First-principles data

H transfer from adsorbed NH3 to the surface, leaving adsorbed NH2, on Ir(111) already bearing 1.9 MeCp ligands per square nanometer, 1.61 nm² surface supercell by harmonic transition-state theory on RPBE//rev-vdW-DF2 (remark: any barrier to entering the layer is left out) -> log10 of the reaction probability per collision from the gas (300 °C, if the layer doesn't block it) -10.1
reaction Al(C2H5)3* → Al(C2H5)2* + C2H5* on Al-terminated θ-CuAl2(001) precovered with 2.2 dmap per nm², 1.83 nm² cell, dmap: 1-dimethylamino-2-propoxide by harmonic transition-state theory on RPBE//rev-vdW-DF2 (remark: the layer rearranges into a higher form than its reference, and a lower one may exist; may be too fast, as any rise to the separated fragments isn't counted) -> log10 of the reaction probability per collision from the gas (300 °C, if the layer doesn't block it) -19.1